Within DFT (PBEsol), NiMoB in P4/nbm is found to have a DOS near E$_{F}$ (about ±0.4 eV) of 0.731 states/eV per atom. A neutral iridium antisite on the indium site (IrIn) in Ir$_{3}$RhIn$_{4}$ in I4/mmm (32-atom cell) was studied in r²SCAN+SOC, where its DOS near E$_{F}$ (about ±0.4 eV) equals 0.515 states/eV per atom. Zirconium substituting for titanium (ZrTi) in dititanium trioxide in Immm (25% Zr) was studied in r²SCAN-L, where its DOS near E$_{F}$ (about ±0.4 eV) equals 0.564 states/eV per atom. A neutral tin monovacancy (VSn) in Mg$_{3}$Ag$_{3}$Sn in P6$_{3}$/m (28-atom cell) was studied in HISS, where its DOS near E$_{F}$ (about ±0.4 eV) equals 0.280 states/eV per atom. orthorhombic SmVO$_{3}$ was studied in r2SCAN meta-GGA, where its DOS near E$_{F}$ (about ±0.4 eV) equals 0.720 states/eV per atom, its DOS spin polarization near E$_{F}$ equals 99.47 % and its largest single-site spin moment (m$_{max}$) equals 5.195 μB. Y$_{3}$Tl in R$\bar{3}$m (under +0.75% of biaxial strain in the (111) plane) was studied in DFT (PBEsol), where its DOS near E$_{F}$ (about ±0.4 eV) equals 1.227 states/eV per atom. Within AM05, a neutral gallium antisite on the yttrium site (GaY) in Y$_{2}$IrNi$_{3}$Ga$_{4}$ in P$\bar{4}$m2 (30-atom cell) is found to have a DOS near E$_{F}$ (about ±0.4 eV) of 0.529 states/eV per atom. A neutral titanium monovacancy (VTi) in Ba$_{3}$NbTi$_{2}$O$_{9}$ in P$\bar{3}$m1 (30-atom cell) was studied in DFT (PBEsol), where its DOS near E$_{F}$ (about ±0.4 eV) equals 0.615 states/eV per atom. A neutral vacancy on the F sublattice (VF) (site 1 of 2) in Ba2AuTe2F2 in P-4m2 (28 atoms per supercell) was studied in r²SCAN+SOC, where its DOS near E$_{F}$ (about ±0.4 eV) equals 0.392 states/eV per atom. Within HSE06 hybrid DFT, molybdenum substituting for zirconium (MoZr) (site 2 of 2) in Hf$_{4}$Zr$_{3}$N$_{8}$ in C2/m (1 in 6) is found to have a DOS near E$_{F}$ (about ±0.4 eV) of 0.222 states/eV per atom. Within DFT (PBEsol), a neutral germanium antisite on the gold site (GeAu) (next to 10 Au and 2 Ge) in Au$_{8}$Ge in I4/mmm (27-atom cell) is found to have a DOS near E$_{F}$ (about ±0.4 eV) of 0.351 states/eV per atom. Within DFT (PBEsol), ordered Ir$_{3}$Te$_{7.5}$Se$_{0.5}$ in P$\bar{1}$ (far pair) is found to have a DOS near E$_{F}$ (about ±0.4 eV) of 0.328 states/eV per atom and an E(pair) − E(isolated defects) of 0.001 eV. Within r2SCAN meta-GGA, a neutral tantalum monovacancy (VTa) in LaTa$_{6}$Sn$_{6}$ in P6/mmm (26-atom cell) is found to have a DOS near E$_{F}$ (about ±0.4 eV) of 0.461 states/eV per atom. Within r²SCAN+D3(BJ)-ATM, phosphorus substituting for nitrogen (PN) (site 3 of 3) in Ti$_{5}$NbC$_{3}$N$_{3}$ in P3m1 (1 in 12) is found to have a DOS near E$_{F}$ (about ±0.4 eV) of 0.331 states/eV per atom. Titanium substituting for chromium (TiCr) in Zr$_{2}$Cr$_{3}$Si in P6$_{3}$/mmc (1 in 18) was studied in DFT (PBEsol), where its DOS near E$_{F}$ (about ±0.4 eV) equals 0.949 states/eV per atom. Within BEEF-vdW, HfCuGeSi in P4/nmm is found to have a DOS near E$_{F}$ (about ±0.4 eV) of 0.351 states/eV per atom. A neutral chromium antisite on the scandium site (CrSc) in Sc$_{2}$IrCrO$_{8}$ in Cmmm (24-atom cell) was studied in DFT-LDA, where its DOS near E$_{F}$ (about ±0.4 eV) equals 0.577 states/eV per atom, its DOS spin polarization near E$_{F}$ equals 27.60 %, its net spin magnetic moment per cell equals 3.925 μB and its largest single-site spin moment (m$_{max}$) equals 1.681 μB. Copper substituting for silicon (CuSi) (next to 6 Co and 3 Ti) in TiCoSi in P$\bar{6}$2m (1 in 9) was studied in r2SCAN meta-GGA, where its DOS near E$_{F}$ (about ±0.4 eV) equals 0.661 states/eV per atom. Within DFT (PBEsol), Ta$_{2}$IrRu$_{5}$Si$_{4}$ in I4/mmm is found to have a DOS near E$_{F}$ (about ±0.4 eV) of 0.506 states/eV per atom, a Voigt–Reuss–Hill shear modulus of 112.4 GPa, an isotropic Young's modulus in the Voigt–Reuss–Hill (VRH) scheme of 297.1 GPa, an energy relative to the composition-weighted average of TaRu$_{3}$Si$_{2}$ and TaIr$_{3}$Si$_{2}$ in their P4/mmm forms of -4.904 meV per atom, a Hill-averaged Poisson ratio of 0.322 and a longitudinal sound speed in the polycrystalline material of 5.952 km s⁻¹. Zr$_{2}$TiNi in P4/mmm was studied in DFT-LDA, where its DOS near E$_{F}$ (about ±0.4 eV) equals 1.103 states/eV per atom. A neutral Rh-on-W antisite (site 3 of 3) in W3Rh5 in Amm2 (32-atom cell) was studied in DFT (PBEsol), where its DOS near E$_{F}$ (about ±0.4 eV) equals 0.773 states/eV per atom. A neutral indium monovacancy (VIn) in Ti$_{6}$In$_{2}$N in P$\bar{3}$m1 (27-atom cell) was studied in r2SCAN meta-GGA, where its DOS near E$_{F}$ (about ±0.4 eV) equals 1.154 states/eV per atom. In$_{5}$AlAs$_{3}$Sb$_{3}$ in Amm2 was studied in DFT (PBEsol), where its DOS near E$_{F}$ (about ±0.4 eV) equals 0.378 states/eV per atom. Within r2SCAN meta-GGA, Cu substituting for Ni in Tb2NiAs2 in P63/mmc (1 in 6) is found to have a DOS near E$_{F}$ (about ±0.4 eV) of 0.766 states/eV per atom, a DOS spin polarization near E$_{F}$ of -59.86 %, a net spin magnetic moment per cell of 72.8 μB and a largest single-site spin moment (m$_{max}$) of 5.995 μB. Within DFT (PBEsol), a neutral gold monovacancy (VAu) (site 1 of 3) in Ni$_{3}$Au$_{3}$InSn$_{5}$ in P3m1 (36-atom cell) is found to have a DOS near E$_{F}$ (about ±0.4 eV) of 0.463 states/eV per atom. Within r²SCAN+D3(BJ)+SOC, Si substituting for Cu in orthorhombic Cu2GeSe3 in Imm2 (1 in 10) (remark: doubtful: the average over energy may be far from the value at the Fermi level itself, and can even change the other way) is found to have a DOS near E$_{F}$ (about ±0.4 eV) of 0.176 states/eV per atom. AgIn5 in P4/mmm was studied in r2SCAN meta-GGA, where its DOS near E$_{F}$ (about ±0.4 eV) equals 0.417 states/eV per atom. A neutral zinc antisite on the hafnium site (ZnHf) (next to 3 Hf, 1 Sc and 12 Zn) in ScHf$_{3}$Zn$_{8}$ in P3m1 (36-atom cell) was studied in DFT (PBEsol), where its DOS near E$_{F}$ (about ±0.4 eV) equals 0.770 states/eV per atom. Within r2SCAN meta-GGA, silicon substituting for gallium (SiGa) (site 2 of 3) in ordered SrGa$_{1.5}$Al$_{0.5}$ in P$\bar{6}$m2 (1 in 12) is found to have a DOS near E$_{F}$ (about ±0.4 eV) of 0.381 states/eV per atom. TiAu2 in I4/mmm was studied in DFT (PBEsol), where its DOS near E$_{F}$ (about ±0.4 eV) equals 0.689 states/eV per atom, its DOS spin polarization near E$_{F}$ equals 19.13 % and its largest single-site spin moment (m$_{max}$) equals 0.240 μB. SnSi$_{5}$ in Cmc2$_{1}$ was studied in HSE06 hybrid DFT, where its DOS near E$_{F}$ (about ±0.4 eV) equals 0.020 states/eV per atom. TaNb$_{14}$Rh in P4/mmm was studied in HISS, where its DOS near E$_{F}$ (about ±0.4 eV) equals 0.959 states/eV per atom.